First-principles data

r2SCAN predicts that tin carbide [P63mc, hexagonal] (remark: doubtful: it includes the strain energy of another functional's geometry) has an energy of formation of 0.69 eV per atom.